DFT results

crystal & case & method & remark & O 1s binding energy shift in the initial-state approximation, relative to the O mean in the pristine film [eV] & defect-induced initial-state shift in the O 1s binding energy of the same atom [eV] \\
\hline
a-InGaZnO4 (low density, 5.24 g/cc) & O atom (bonded to 1 Ga and 3 Zn; 3.69 Å from the defect) at interstitial H (charge -1; as H on metal; nearest metals Ga at 1.5 Å, Ga at 2.8 Å, Zn at 3.0 Å, Ga at 3.1 Å and Zn at 3.7 Å) & DFT (r2SCAN) & not checked against measurements; a learned potential made the glass; usually not the lowest form at this charge; without the cell's charged background, about 0.2 eV higher per unit of positive charge; with the core hole its sign may differ & -0.03 & 0.11 \\